formula; symmetry; system; theory; remark; result
wurtzite AlN; P63mc; Zr on Al's site next to interstitial H, charge -1, spin 1/2, about Cs symmetry, nucleus: N with 3 Al at 1.81 to 1.90 Å and 1 Zr at 2.09 Å, 2.09 Å from the atom with the most spin, mean of 2 alike; r²SCAN on HSE06 geometries; -; "¹⁴N NQCC -0.82 MHz; Voronoi spin population of the atom 0.046 electrons"
c-BN; -; magnesium-on-boron substitution, charge +1, spin 1, about C3v symmetry, nucleus: N with 4 B at 1.55 to 1.57 Å, 2.37 Å from the atom with the most spin, mean of 3 alike; r²SCAN on HSE06 geometries; probably depends on the cell's size; "¹⁴N NQCC 0.32 MHz; Voronoi spin population of the atom 0.042 electrons"
wurtzite GaN; P63mc; As on N's site next to Zn on Ga's site, charge 0, spin 1/2, about Cs symmetry, nucleus: N with 3 Ga at 1.92 to 1.93 Å and 1 Zn at 1.96 Å, 3.25 Å from the atom with the most spin, mean of 2 alike; r²SCAN on HSE06 geometries; -; "¹⁴N NQCC -0.68 MHz; Voronoi spin population of the atom 0.075 electrons"
monoclinic HfO2; P21/c, No. 14; tantalum-on-hafnium substitution neighboring interstitial nitrogen, charge -3, spin 1/2, about C1 symmetry, nucleus: N with 1 Ta at 2.10 Å, 3 Hf at 2.12 to 2.23 Å and 1 O at 2.38 Å, part of the defect, 2.1 Å from the atom with the most spin; r²SCAN on HSE06 geometries; the sign means little, as η is near 1; ¹⁴N NQCC -0.63 MHz
beta-Si3N4; -; palladium-on-silicon substitution, charge -1, spin 3/2, about Cs symmetry, nucleus: N with 2 Si at 1.66 to 1.67 Å and 1 Pd at 2.01 Å, 2.01 Å from the atom with the most spin, mean of 2 alike; r²SCAN on HSE06 geometries; the ground state is unsure; "¹⁴N NQCC -2.04 MHz; Voronoi spin population of the atom 0.257 electrons"
Si2N2O; Cmc21, No. 36; boron-on-silicon substitution neighboring a nitrogen-on-oxygen antisite, charge -1, spin 1/2, about C1 symmetry, nucleus: N with 1 B at 1.51 Å and 1 Si at 1.69 Å, part of the defect and with the most spin; r²SCAN on HSE06 geometries; -; "¹⁴N NQCC 5.15 MHz; Voronoi spin population of the atom 0.814 electrons"